Crystal	Space group	Case	Functional	Result
Mg3Mn4O7	Immm	-	PBEsol	maximum distance from Mg to its first-shell neighbors 2.173 Å
MgZn2O3	#44	+2% uniaxial strain along [010]	PBE	maximum distance from Mg to its first-shell neighbors 1.994 Å; strain averaged over the two transverse directions -0.722 %
Rb2Mg8YLuSb8	C2/m	-1% biaxial strain in the (001) plane	PBEsol	maximum distance from Mg to its first-shell neighbors 3.321 Å; lattice strain Δd/d0 of the (001) planes 0.721 %
magnesium sulfate	#63	-0.75% uniaxial strain along [010]	r2SCAN	maximum distance from Mg to its first-shell neighbors 2.134 Å; strain averaged over the two transverse directions 0.143 %